dissociative electron attachment to gas-phase SbHCl yielding SbCl⁻ + H / ωB97M-V//ωB97X-D3(BJ) (remark: not checked against measurements) / thermochemical threshold at 0 K 0.97 eV
layer of adsorbed N(CH3)2 on Mo/Si-terminated tetragonal MoSi2(110), slab area 1.25 × 10⁻¹⁴ cm² per cell / rev-vdW-DF2 / work function Φ at 3.2 nm⁻² 3.44 eV / Δq_Bader per adsorbate (mean, negative for electron gain) at 3.2 nm⁻² -0.55 e / work function Φ at 4.0 nm⁻² 3.29 eV / Δq_Bader per adsorbate (mean, negative for electron gain) at 4.0 nm⁻² -0.57 e / work function Φ at 4.8 nm⁻² 3.25 eV / Δq_Bader per adsorbate (mean, negative for electron gain) at 4.8 nm⁻² -0.50 e
hydroxylated α-Al2O3(0001), with 15.3 bridging OH per nm², band of the bend of OH bonded to two Al (mixed with the bend of OH bonded to two Al and Mo; the 2nd highest in wavenumber of 4 such; 5 modes per cell) at the reacting site after the step O-H* + O-MoF5* → (O)2MoF4* + HF (earlier: MoF6 binds at O-H and loses F as HF), 1.4 nm² cell / PBEsol (remark: not checked against measurements; the product may have lower forms) / IIR per cell (E ⊥ surface) 34 km/mol
indium-doped TiO2 anatase (2 In in place of titanium and 1 vacant oxygen site in 8 formula units), most stable of the configurations tested, unstressed P1 structure, axes as in ideal anatase with a ≤ b, single-domain constant-strain values at 0 K / r2SCAN+rVV10 with PBEsol's Born charges and ε∞ (remark: this method missed its lab check; the anatase cell is probably only metastable; the anatase cell is partly reconstructed) / directionally averaged static relative permittivity εr 25.0 / εs along a 22.5 / static dielectric constant along b 31.0 / zero-frequency relative permittivity for E ∥ c 21.6
amorphous ZrO2 on amorphous Al2O3, Zr atom (bonded to 6 O at 2.01 to 2.45 Å; 2.2 Å from the defect's centre; 2.8 Å into the amorphous ZrO2 from the interface) at an O vacancy (charge 0; 1.7 Å into the amorphous ZrO2 from the interface) in a stack / r2SCAN ΔSCF on HSE06 geometries (remark: atoms' shifts narrowly missed their lab check; one small model of the interface) / Zr 3d BE shift vs. the same atom without the defect -0.61 eV
amorphous InGaZnO4 (cooled at 3 K/ps), O atom (bonded to 3 In and 1 Ga; 3.61 Å from the defect) at interstitial H (charge -1; as a hydroxyl; nearest metals Zn at 2.5 Å, Zn at 2.6 Å, Ga at 2.7 Å, Zn at 2.8 Å and Ga at 3.2 Å) / HSE06 on r2SCAN geometries (remark: such values missed their lab check; a learned potential made the glass; metals trap two of the electrons, and in HSE06 such forms are almost never as stable as charge +1; includes a lasting rearrangement of the glass) / ¹⁷O quadrupolar coupling constant C_Q -2.30 MHz
bare monoclinic ZrO2(-111), ordered monolayer of the thiol C6H6S (R-SH → RS* + H*, R = phenyl, H* on a surface anion), 2.25 molecules per nm², 1 per cell / optB88-vdW on rev-vdW-DF2 geometries (remark: not checked against measurements) / average reaction energy per adsorbate (uncoated surface and gas as reference, negative = favourable) -2.05 eV
orthorhombic Si2N2O (space group Cmc2_1), V_{N}-H_{i} pair, charge -1, spin 1/2, about C1 symmetry, nucleus: Si with 1 O at 1.65 Å, 2 N at 1.75 to 1.77 Å and 1 Si at 2.52 Å, 3.11 Å from the atom with the most spin / DD-PBE0 on HSE06 geometries (remark: this charge is never the stable one) / Voronoi atomic spin population ρ 0.145 electrons
gas-phase dissociative ionization e⁻ + RhCp(CO)(NCMe) → RhCp(CO)⁺ + MeCN + 2 e⁻, NCMe: acetonitrile / PBE0-D3(BJ)//ωB97X-D3(BJ) (remark: not checked against measurements) / thermochemical threshold at 0 K 8.17 eV
oxidation by aqueous H2O2 of the Si-Si bond at a (100)-like Si(OH)2-Si edge site of the H-terminated Si10 cage model of silicon, 3 extra explicit H2O, [etchant] = 1 M, multistep oxidation, not the lowest path found / LC-ωPBE-D3(BJ)/SMD//B3LYP-D4 (remark: this method missed its lab check) / largest free energy barrier at 25 °C measured from the reactants or any preceding minimum 104.7 kJ/mol
interstitial H in amorphous In-Ga-Zn oxide (In:Ga:Zn = 5:1:3), mean over sites / HSE06 (remark: a learned potential made the glass; not checked against measurements; only 4 of 24 sites gave a value; in r2SCAN it would probably ionise first at some sites; a larger cell would probably lower r2SCAN's barrier at most sites) / lowest single-hop barrier from metal-bound H to hydroxyl, charge state -1 0.97 eV
gas-phase dissociation InMe3(SMe2)⁺ → InMe3⁺ + Me2S / ωB97M-V//ωB97X-D3(BJ) (remark: not checked against measurements) / dissociation energy at 0 K 1.17 eV
amorphous SiO2 with 4.1 OH per nm², reaction O-H* + (O)2WCl3* → (O)3WCl2* + HCl (later ligand exchange; following O-H* + WCl5 → O-WCl4* + HCl and then O-H* + O-WCl4* → (O)2WCl3* + HCl; the grafted W is bonded to two O of the surface), 1.45 nm² cell / HSE06-D3(BJ)//r2SCAN+rVV10 with a ωB97M-V cluster correction (remark: not checked against measurements; may be largely strain; one patch of a glass that a learned potential made) / overall reaction energy, products separated 1.17 eV / energy change of reaction up to the adsorbed products 0.76 eV / desorption energy of the gaseous product 0.41 eV
gas-phase dissociative electron attachment e⁻ + BMe(NH2) → BMe + NH2⁻ / ωB97M-V//ωB97X-D3(BJ) (remark: not checked against measurements) / thermochemical threshold at 0 K 3.82 eV
the aqueous equilibrium [In(H2O)6]³⁺ + C5H7NO4²⁻ ⇌ [In(C5H7NO4)(H2O)3]⁺ + 3 H2O, ligand, in any protonation state: L-glutamate / PBE0-D3(BJ)/SMD//B3LYP-D4 with no outer waters (remark: the same calculation in ωB97M-V/SMD missed its lab check; the method's mean absolute error on like measurements is 8.8 log units) / log10 of the association constant at 25 °C 30.3
dissociation of TeOF into TeO and F in the gas phase / B2GP-PLYP-D3(BJ)//ωB97X-D3(BJ) (remark: not checked against measurements) / bond dissociation energy D_0 3.57 eV
Cu(111) with no preadsorbed species, band of the rock of CH3 bonded to C (mixed with the C-C stretch of CH3 bonded to C; one mode per cell) at the reacting site after the step EtSH → SEt* + H* (EtSH dissociates at a bond to H), computational cell 0.9 nm² in area / PBEsol (remark: not checked against measurements; the product may have lower forms) / IIR per cell (E ⊥ surface) 3.1 km/mol
gaseous ZrF3, at 10 Pa with 100 Pa N2 as the bath gas / unimolecular rate theory on CCSD(T)//PBE0-D3(BJ) (remark: the same calculation in ωB97M-V missed its lab check on main-group rates; a ground state's spin is unsure) / log10 of an upper bound on the summed rates of all one-step unimolecular decomposition channels in s⁻¹ at 100 °C -79.0 / log10 of an upper bound on the summed rates of all one-step unimolecular decomposition channels in s⁻¹ at 200 °C -59.4 / log10 of an upper bound on the summed rates of all one-step unimolecular decomposition channels in s⁻¹ at 300 °C -46.7 / log10 of an upper bound on the summed rates of all one-step unimolecular decomposition channels in s⁻¹ at 400 °C -37.9
amorphous In2O3 (a-In2O3), In atom (bonded to 6 O; 3.86 Å from the defect) at an O vacancy (charge +2; the missing O was bonded to 3 In; nearest metals In at 2.1 Å, In at 2.5 Å, In at 3.3 Å, In at 3.4 Å and In at 3.5 Å) / r2SCAN (remark: not checked against measurements; a learned potential made the glass; includes a lasting rearrangement of the glass; without the cell's charged background, about 0.2 eV higher per unit of positive charge; with the core hole its sign may differ) / initial-state ΔBE(In 1s) vs. the In mean in the defect-free film -0.54 eV / initial-state In 1s core-level shift (CLS) from the same atom's binding energy in the pristine structure -0.09 eV
reaction SeH(SH)(g) + e⁻ → Se(SH)⁺(g) + H(g) + 2e⁻ / B2GP-PLYP-D3(BJ)//ωB97X-D3(BJ) (remark: not checked against measurements; a ground state's spin is unsure) / thermochemical threshold at 0 K 11.78 eV
alpha-Ga2O3 (space group R-3c), Cr on Ga's site / DD-RSH-CAM (remark: this method missed its lab check) / highest thermodynamically stable charge state 2 e / lowest value of q among the stable charge states 0.00 e
bare NiAl(110), N atom (bonded to N and O, and to Ni of the surface) of intact adsorbed N2O, coverage 1.08 per nm² / r2SCAN ΔSCF on r2SCAN+rVV10 geometries (remark: its lab check passed, but had no case like this; at best metastable, as a reacted form is lower) / N 1s core-level binding energy relative to EF (calibrated against one experimental peak) 399.52 eV
aq. reaction forming Nb(O)Cl(OH)2 plus Nb(O)(OH)3 from HCl plus Nb(O)(OH)2(ONb(O)(OH)2), 1 molar in pure water, molecules treated as undissociated, explicit solvent omitted / r2SCAN-D4/SMD//B3LYP-D4 (remark: checked against only a few measurements) / ΔG at 25 °C -19.0 kJ/mol
single O vacancy in the near-interface region of an amorphous Al2O3/(-201)-oriented β-Ga2O3 structure, 0.8 Å into the β-Ga2O3 from interface 2, at a site bonded to 3 Ga / r2SCAN (remark: one site in one model; a metastable level in HSE06; the same calculation in HSE06 missed its lab check) / (+1/0) charge-state transition level above the valence-band edge of β-Ga2O3 1.82 eV
amorphous HfO2 with 6.7 OH per nm², reaction Ru(tmm)(CO)3 → Ru(tmm)(CO)2* + CO (Ru(tmm)(CO)3 = tricarbonyl(trimethylenemethane)ruthenium) at a full inhibitor layer of acetic acid (bound by AcOH + OH* → C2H3O2* + H2O; 6.7 per nm²), less one molecule per cell,, 1.19 nm² cell, gas at 10 Pa / transition-state theory on HSE06-D3(BJ)//r2SCAN+rVV10 (remark: not checked against measurements; a surface atom is drawn up, over an unknown barrier; from a constrained structure, not a true saddle; one patch of a glass that a learned potential made; the final products' energy is unknown; with estimated vibrations) / log₁₀ of the net reaction rate per surface site (s⁻¹) at 150 °C, side reactions ignored -55.3 / log₁₀ of the net reaction rate per surface site (s⁻¹) at 250 °C, side reactions ignored -44.9 / log₁₀ of the net reaction rate per surface site (s⁻¹) at 350 °C, side reactions ignored -37.7
H-terminated Si0.5Ge0.5(100)-(2×1) (one H per dimer atom), reaction Ge-H* + SiH2Cl2 → Ge-SiH2Cl* + HCl, 1.22 nm² of surface per supercell / r2SCAN+rVV10 (remark: this method missed its lab check on barriers; one random arrangement of the alloy) / barrier height measured from the adsorbed state 1.70 eV / transition-state energy relative to the separated reactants 1.40 eV
the reaction SiCl2* → SiCl* + Cl* on Si-terminated TiSi(210) (axes b < c < a) / r2SCAN+rVV10//rev-vdW-DF2 (remark: the same calculation in rev-vdW-DF2 missed its lab check) / activation energy from the adsorbed reactant 0.24 eV / Ea,app (from the gas-phase reactant) -2.39 eV
CN on S's site in free-standing monolayer 2H-WS2 / r2SCAN+rVV10 (remark: such values missed their lab check) / E(+/0) - E_VBM 0.54 eV / E_CBM - E(+/0) 1.43 eV / position of the +1/0 defect transition level relative to E_vac -5.41 eV / E(0/-) - E_VBM 1.67 eV / E_CBM - E(0/-) 0.30 eV / position of the 0/-1 defect transition level relative to E_vac -4.28 eV
dissociation of adsorbed CH3C(C)C(CH2)O into adsorbed CH3C(C)C(CH)O and H on Ru(0001) / rev-vdW-DF2 (remark: not checked against measurements) / reaction energy at infinite separation of the adsorbed species 0.04 eV
NH2 on 1L h-BN, free-standing, molecularly adsorbed at 0.74 per nm² / ωB97M-V//r2SCAN+rVV10 (remark: not checked against measurements) / adsorption energy, negative when adsorption is favourable -0.15 eV
MoO2Cl2 adsorbed on Mo/N-terminated β-Mo2N(001) / rev-vdW-DF2 / change in zero-point energy upon adsorption 0.03 eV / sum of net atomic Bader charges over the adsorbate -1.57 e / work function shift on adsorption at 1 adsorbate per 1.08 nm² 0.55 eV / harmonic ν_max of the adsorbate 698 cm^-1
Ge(100)-(2×1), with one H on each dimer atom, band of the antisymmetric C-H stretch of CH3 bonded to N (the higher in wavenumber of 2 such; 3 modes per cell) at the reacting site after the step Ge-H* + Hf(NMe2)4 → Ge-Hf(NMe2)3* + HNMe2, 1.3 nm² cell / r2SCAN+rVV10 (remark: the product may have lower forms) / mean length of the bonds involved in the stretch 1.093 angstrom / interatomic force constant along the bond axis, from the Cartesian Hessian 29.7 eV/Å²